[PBE+U] Cs2Co2Zn4O7 (P42/mnm): formation energy = -1.51 eV per atom
[rev-vdW-DF2] AgBS₂ (Pmc2₁, No. 26): formation energy = -0.25 eV per atom
[MS2] ZrTiN₂ (zirconium titanium nitride) (P4/mmm, No. 123): formation energy = -1.78 eV per atom
[PBEsol] GaAlN2 (P3m1) (remark: doubtful: it includes the strain energy of another functional's geometry): formation energy = -1.19 eV per atom
[MACE-MPA-0 (machine-learned potential)] CaSnCdO3 (P4mm) (remark: doubtful: it includes the strain energy of another functional's geometry): formation energy = -1.65 eV per atom
[PBE+U] Ba₄NiNbO₈ (barium nickel niobium oxide) (Cmmm, No. 65): formation energy = -2.81 eV per atom
[PBE] O₇Sb₂Si (P6₃/m, No. 176): formation energy = -1.50 eV per atom
[PBE+D3] intermetallic AuCdSn₂ (P3̄m1, No. 164) (remark: doubtful: it includes the strain energy of another functional's geometry): formation energy = -0.08 eV per atom
[PBE+D3(BJ)] TaMo₃S₈ (tantalum molybdenum sulfide) (Imm2, No. 44): formation energy = -1.04 eV per atom
[PBEsol] AgBrClHg (P3m1, No. 156): formation energy = -0.23 eV per atom
[SCAN] Al₄AsP₂Sb (P4̄2m, No. 111) (remark: doubtful: it includes the strain energy of another functional's geometry): formation energy = -0.53 eV per atom
[PBEsol] TaVO₄ (tantalum vanadium oxide) (Cmmm, No. 65): formation energy = -2.66 eV per atom
[PBE+U] Cs₃Cr₂F₉ (cesium chromium fluoride) (P6₃/mmc, No. 194): formation energy = -3.11 eV per atom
[MACE-MPA-0 (machine-learned potential)] AsBrCd₂ (R3̄m, No. 166): formation energy = -0.36 eV per atom
[PBE+D4] NaKH2O2 (Pm) (remark: doubtful: it includes the strain energy of another functional's geometry): formation energy = -1.32 eV per atom
[PBEsol] C₃Si₃Ta₅Ti (Cm, No. 8): formation energy = -0.46 eV per atom
[WC] Ge₂Pd₃Pt₂Sn₃ (P3m1, No. 156) (remark: doubtful: it includes the strain energy of another functional's geometry): formation energy = -0.15 eV per atom
[MACE-MPA-0 (machine-learned potential)] CoPt (Imm2): formation energy = -0.07 eV per atom [experiment: CoPt (P4/mmm): formation enthalpy = -26.8 kJ/mol (ordered)]
[PBE] intermetallic Ca₂MgPdCd (Imm2, No. 44): formation energy = -0.44 eV per atom
[PET-OMAD-S (machine-learned potential)] Br₃K₄P₃ (Cm, No. 8): formation energy = -0.90 eV per atom
[MACE-MPA-0 (machine-learned potential)] intermetallic Fe₂CoNi (P4/mmm, No. 123): formation energy = 0.02 eV per atom
[PBE+D3(BJ)] BAl3As3Sb (Ima2): formation energy = -0.08 eV per atom
[LDA] alpha-lithium metagallate: formation energy = -2.31 eV per atom
[PBE] SnSi₂ (tin silicide) (I4/mmm, No. 139): formation energy = 0.39 eV per atom